Q: What does r2SCAN+rVV10 give for VIrRhCo [Pmmm, no. 47]?
A: The volume is 13 Å³ per atom.

Task: estimate the PBEsol result for HgBe2S2Te [P3m1].
Answer: volume 20 Å³ per atom

Q: What does PBEsol give for FeSeO [P2_1/c, no. 14]?
A: The volume is 12 Å³ per atom.

Task: estimate the MACE-MPA-0 (machine-learned potential) result for BeZnSe2 [Cc, no. 9].
Answer: volume 20 Å³ per atom

Task: estimate the LDA result for CsRbLi2Cd2Te4 [C222, no. 21].
Answer: volume 30 Å³ per atom

Q: What does r2SCAN+rVV10 give for PbCdTe2 [Amm2, no. 38]?
A: The volume is 32 Å³ per atom.

Task: estimate the PET-OMat-S (machine-learned potential) result for SnTe3 [P4/nmm].
Answer: volume 33 Å³ per atom

Task: estimate the HSE06 result for Ir2Ga5 [C2/c, no. 15] (-2% uniaxial strain along [010]).
Answer: volume 16 Å³ per atom

Q: What does PET-OMat-S (machine-learned potential) give for Cd2WMoN4 [P-6m2]?
A: The volume is 12 Å³ per atom.

Q: What does LDA give for SnSiO4 [Cmmm]?
A: The volume is 10 Å³ per atom.

Q: What does GFN1-xTB (tight binding) give for WSSe [P-3m1, no. 164]?
A: The volume is 18 Å³ per atom.

Task: estimate the r2SCAN result for Lu4SnSiS2 [I-4m2, no. 119].
Answer: volume 23 Å³ per atom

Task: estimate the PET-OMat-S (machine-learned potential) result for Ag3Ge [Pm-3m, no. 221].
Answer: volume 18 Å³ per atom

Q: What does PBEsol give for Mg2NiPdO6 [R3, no. 146]?
A: The volume is 10 Å³ per atom.

Q: What does r2SCAN give for Na2Cu2CrTe4 [C2/m]?
A: The volume is 25 Å³ per atom.

Q: What does r2SCAN give for NbMn8Co3 [P3m1, no. 156] (remark: doubtful)?
A: The volume is 13 Å³ per atom.